{"formula": "Hf adatom on freestanding 1H-MoS2 (monolayer) with one Mo atom substituted by Re", "case": "at the saddle point for penetration through the sheet", "xc": "r2SCAN+rVV10", "perpendicular distance from the mid-plane of the sheet [angstrom]": 0.81, "Bader charge of Hf [e]": 1.84, "Hirshfeld magnetic moment of Hf [Bohr magnetons]": 0.05, "net spin moment [Bohr magnetons]": 1, "shortest hafnium–sulfur distance [angstrom]": 2.32, "shortest hafnium–rhenium distance [angstrom]": 2.54}
{"formula": "a-Ga2O3", "case": "O atom (bonded to 3 Ga at 1.87 to 1.96 Å), quenched structure 5, no defects", "xc": "LAK on r2SCAN geometries", "remark": "such values missed their lab check; a learned potential made the glass", "electric quadrupole coupling constant C_Q of the O-17 nucleus [MHz]": 4.87}
{"formula": "wurtzite ZnO", "sg": "P63mc", "case": "Ag_Zn-F_O associate, charge +1, spin 1/2, about Cs symmetry, nucleus: Zn with 4 O at 1.96 to 1.99 Å, 3.25 Å from the atom with the most spin, mean of 2 alike", "xc": "HSE", "eQV_zz/h (⁶⁷Zn) [MHz]": 5.00, "η_Q": 0.60, "Voronoi spin population of the atom [electrons]": 0.000, "local s-channel spin population (PAW-sphere projection) [electrons]": -0.001, "p-orbital spin population in the atom's PAW sphere [electrons]": -0.001, "N_d↑ − N_d↓ in the atom's PAW sphere [electrons]": 0.003}
{"formula": "Pca2_1 Hf0.5Zr0.5O2:(Gd,Ge) with 6.25% Gd and 3.12% Ge on the cation sublattice and 1.56% charge-compensating V_O on the O sublattice", "case": "stress-free, one Zr15Hf14Gd2GeO63 SQS, monodomain, 1 = long axis, 3 = polarization direction with fluorite as the nonpolar reference", "xc": "LDA", "remark": "not checked against measurements", "elastic tensor component C44 [GPa]": 73, "elastic tensor component C55 [GPa]": 70, "elastic tensor component C66 [GPa]": 114}
{"formula": "HfO2", "sg": "Pca21", "case": "C on O's site next to Mg on Hf's site, charge -1, at a 3-fold site of O, C1 symmetry", "xc": "PBEsol at r2SCAN's lattice", "bond length r(C–O) in the defect centre [angstrom]": 1.407}
{"formula": "Si (Fd-3m) with Mn on 1.56% of the Si sites (7.7×10²⁰ cm⁻³)", "case": "periodic array of neutral dopants, at the undoped r2SCAN lattice, site symmetry -43m, no spin-orbit coupling", "xc": "LAK on r2SCAN geometries", "remark": "not checked against measurements; the valence band edge is ill-defined", "calculated lowest maj.-spin in-gap IB mean energy, E − E_VBM [eV]": 0.30, "calculated E_min(IB, majority spin) − E_VBM for the lowest in-gap impurity band [eV]": 0.16, "calculated top of the lowest impurity band in the majority-spin channel in the band gap, measured from the valence band maximum [eV]": 0.81, "occupation of the lowest in-gap majority-spin impurity band [%]": 88, "Mn character of the lowest majority spin in-gap impurity band [%]": 34, "share on Mn's neighbours of the lowest majority-spin impurity band in the gap [%]": 28}
{"formula": "2H-MoS2 (P63/mmc) with N on 2.08% of the S sites (7.7×10²⁰ cm⁻³)", "case": "bulk layered crystal, periodic array of neutral dopants, at the undoped r2SCAN+rVV10 lattice, no spin-orbit coupling", "xc": "r2SCAN on r2SCAN+rVV10 geometries", "remark": "not checked against measurements; the mass is rough, as the band is strongly mixed", "Fermi velocity relative to that of the undoped band, corrected for supercell zone folding": 0.86}
{"formula": "ZnF2(110) slab", "case": "top Zn atom (originally bonded to 5 F) carrying 2 tfac (the surface has 2 F fewer; tfac = trifluoroacetylacetonate), 1.65 nm^2 surface supercell", "xc": "r2SCAN+rVV10", "remark": "a state may be metastable", "Bader charge on Zn [e]": 1.51, "total ligand charge by Bader partitioning [e]": -1.39, "Δz(Zn), outward positive [angstrom]": 0.26, "d_min(Zn–surface) [angstrom]": 2.00, "number of bonds still linking the Zn atom to the surface": 4}
{"formula": "gaseous SbFCl", "case": "name: chlorofluoroantimony", "xc": "binary-encounter-Bethe (BEB) theory on G0W0 levels//ωB97X-D3(BJ)", "remark": "not checked against measurements", "electron ionization (EI) cross-section peak energy [eV]": 71}
{"formula": "decomposition of chemisorbed or physisorbed CH2NC to surface-bound CHNC and H on Al/Ru-terminated RuAl(110)", "xc": "harmonic transition-state theory on r2SCAN+rVV10//rev-vdW-DF2", "remark": "the same calculation in rev-vdW-DF2 missed its lab check on barriers; the barrier may be far too high, as the path may not begin at the reactant's lowest pose; the slab's lower magnetic state isn't used", "log10 k_f(200 °C) in s⁻¹": 8.7, "log10 k_f(300 °C) in s⁻¹": 9.3, "log10 k_f(400 °C) in s⁻¹": 9.7, "300 °C reverse rate constant per site at unit coverages, log10(k/s⁻¹)": 6.5}
{"formula": "4H-SiC", "sg": "P63mc", "case": "S on C's site next to interstitial N, on the hexagonal site of C, net spin 0 μB at charge +1 and 1 μB at charge 0, in a metastable form at charge 0", "xc": "DD-r2SCAN", "remark": "one charge is never the lowest (negative U); from an extrapolated curve; such barriers missed their lab check, and real ones can be far lower", "classical electron trapping barrier from configuration-coordinate potential energy curves, defect charge +1 before capture [eV]": 0.00, "E_b (Marcus), electron capture, q = +1 [eV]": 0.01}
{"formula": "NiSi", "sg": "Pnma", "case": "H-O pair (interstitial H and O off-centre on a vacant Ni site), MnP type structure, 96-site supercell, 2.53 Å apart, sharing no host neighbours, H beside 1 Si and 2 Ni, O beside 3 Si", "xc": "r²SCAN", "remark": "not checked against measurements; may include binding to the vacancy beside O", "binding energy of the complex (positive if association is favoured) [eV]": 0.461}